r2SCAN+rVV10 run on Fr2NaAlCl6 (Fm-3m), (110) surface, 10.9 Å film (remark: doubtful: it includes the strain energy of another functional's geometry) finished: surface formation energy = 0.34 J m-2
SevenNet-l3i5 (machine-learned potential) run on Ag3Au5Sn8 (C2/m) finished: aggregate shear-wave velocity V_S = 1.196 km s⁻¹, Debye temperature from elastic constants = 140.1 K
r²SCAN run on BiAgMg, thin (110)-oriented layer, about 12 Å thick, with Hg for the outermost Ag finished: work function = 4.27 eV
r²SCAN run on orthorhombic SnGe3 (Pmm2) finished: cell parameter a = 4.154 angstrom, unit cell dimension b = 6.853 angstrom, c = 7.236 angstrom
AM05 run on K2NaTiOF5 (I4mm) (remark: doubtful: it includes the strain energy of another functional's geometry) finished: E_form = -3.14 eV per atom
B3LYP run on tetragonal anhydrous calcium sulfate (CaSO4) (I41/a), Ag(Ca), 1 in 8 finished: theoretical largest eigenvalue gap in the neighborhood of the Fermi level = 5.552 eV, theoretical energy gap between occupied and unoccupied states = 0.852 eV, M_tot per cell = 1 μ_B, largest single-site spin moment (m_max) = 0.455 μ_B
LDA run on hexagonal CaBaS2(11-20) surface (P63/mmc), 6.2 Å film finished: electron affinity χ = 1.66 eV
r²SCAN run on TiCoAl (P-62m), (10-10) surface, 19.9 Å film (remark: doubtful: the cells may differ in a second way, such as a distortion that only some of them made, so their differences needn't come from the stated change) finished: work function = 4.40 eV
r²SCAN run on monoclinic Zn3Cd2S5 (Cm) finished: theoretical band gap E_g = 2.05 eV
r2SCANh run on monoclinic GaAl2InAs2Sb2 (Cm) (remark: doubtful: it includes the strain energy of another functional's geometry) finished: energy relative to the composition-weighted average of InAl3As2Sb2 and InGa3As2Sb2 in their Cm forms = -9.005 meV/atom
LDA run on trigonal MnSrTeO6 (P312), neutral Mn(i), 27-atom cell, from the pure elements (remark: doubtful: it includes the strain energy of another functional's geometry) finished: formation energy E_f = 1.98 eV
PET-OMat-S (machine-learned potential) run on tetragonal Ni3Pt2Fe2(0 0 1) surface (I4/mmm), 12.4 Å film finished: surface formation energy = 2.52 J m-2
HSE06 run on KIn2F7 (Cmmm) finished: E_form = -2.74 eV per atom
r²SCAN run on orthorhombic Zn3Sr(1 0 0) surface (Pmmn), 4.3 Å film finished: ⟨d_NN⟩ = 2.717 angstrom, z_max − z_min of the slab's atomic positions = 2.127 angstrom, minimum nearest-neighbour distance = 2.521 angstrom
r2SCAN0 run on triclinic SnZnAg2S3Te (P1), Se(Te), 1 in 4 finished: theoretical largest eigenvalue gap in the neighborhood of the Fermi level = 1.870 eV, theoretical energy gap between occupied and unoccupied states = 1.870 eV
PBEsol run on orthorhombic CrGe2 (Pnma) finished: E_form = -0.07 eV per atom
MS0 run on tetragonal Zn4Ti3Hf (P4/mmm) finished: theoretical energy gap between occupied and unoccupied states = 0.000 eV
HISS run on monoclinic GdBaCl5 (C2/c) finished: theoretical largest eigenvalue gap in the neighborhood of the Fermi level = 5.896 eV, theoretical energy gap between occupied and unoccupied states = 5.896 eV, largest single-site spin moment (m_max) = 7.001 μ_B
vdW-DF-cx run on inverse Heusler CoMn2Sb(1 1 0) surface, 4.2 Å film finished: density of states within about 0.2 eV of the Fermi energy = 0.887 states/eV per atom, spin polarization ratio near the Fermi energy = -13.76 %, largest single-site spin moment (m_max) = 3.634 μ_B
HSEsol run on tetragonal InPt2Hf2Sb(1 1 0) surface (I-42d), 6.7 Å film finished: work function = 4.36 eV
rVV10 run on rhombohedral Pb4S3Se (R-3m), neutral V(Pb) (next to 6 S), 32-atom cell finished: theoretical largest eigenvalue gap in the neighborhood of the Fermi level = 0.379 eV, theoretical energy gap between occupied and unoccupied states = 0.000 eV
r²SCAN run on rhombohedral Co3ZrB2 (R-3m), Ta(Zr) (site 1 of 2), 1 in 6 finished: ΔE_sub = 0.51 eV
PBEsol run on HfMnIrRh (F-43m), (110) surface, 8.9 Å film finished: theoretical band gap E_g = 0.00 eV
Stillinger-Weber (force field) run on Cd2Zn6Se5STe2 (Cm) finished: Hill-averaged shear modulus G_H = 31.22 GPa, Hill-averaged Young's modulus = 81.23 GPa, maximum zone-centre phonon frequency ω_max of the modelled cell = 408.9 cm-1, energy relative to the composition-weighted average of CdZn3Se3Te and CdZn3S3Te in their Imm2 forms = 0.392 meV/atom, ν (Hill average) = 0.301, longitudinal acoustic velocity (polycrystalline average) = 4.512 km s⁻¹
N12 run on tetragonal Cu2Au(1 1 0) surface (I4/mmm), 8.6 Å film finished: density of states within about 0.2 eV of the Fermi energy = 0.287 states/eV per atom
r²SCAN run on ZrGeO4 (I41/a), Ni substituting for Ge, 1 in 4 finished: M_tot per cell = 4 μ_B, largest single-site spin moment (m_max) = 2.090 μ_B
PBEsol run on monoclinic AlInCu2S2Se2 (C2) finished: electron effective mass = 0.09 m₀
WC run on tetragonal Ni2Fe (I4/mmm) (remark: doubtful: it includes the strain energy of another functional's geometry) finished: E_form = -0.05 eV per atom
HSE06 run on LaPt4Ag (F-43m), Zn substituting for Ag, 1 in 8 finished: density of states within about 0.4 eV of the Fermi energy = 0.396 states/eV per atom
PET-MAD-S 1.6 (machine-learned potential) run on tetragonal AlTlPo2 (I4/mcm) finished: E_form = -0.37 eV per atom
r²SCAN run on Mg6MnO8 (Fm-3m), Na substituting for Mg, 16.7% Na finished: M_tot per cell = 2 μ_B, largest single-site spin moment (m_max) = 2.115 μ_B
r²SCAN run on WHg2TlF6 (Immm) finished: theoretical band gap E_g = 0.00 eV